Simulation summary

[PBEsol on HSE06 geometries] theta-Al2O3, Si–Si defect pair (Si_Al–Si_Al), charge +1, spin 1/2, on the Al site with 4 O at a mean 1.77 Å and the Al site with 4 O at a mean 1.77 Å, about Cs symmetry, nucleus: Al with 6 O at 1.85 to 1.99 Å, 3.28 Å from the atom with the most spin, mean of 2 alike (remark: this charge is never the stable one): quadrupole coupling constant CQ(²⁷Al) = 4.16 MHz, spin density integrated over the atom's Voronoi cell = 0.009 electrons
[r2SCAN on HSE06 geometries] wurtzite AlN in P63mc, K on Al's site, charge -1, spin 1/2, about Cs symmetry, nucleus: Al with 4 N at 1.88 to 1.91 Å, 3.19 Å from the atom with the most spin: quadrupole coupling constant CQ(²⁷Al) = 2.48 MHz, spin density integrated over the atom's Voronoi cell = -0.001 electrons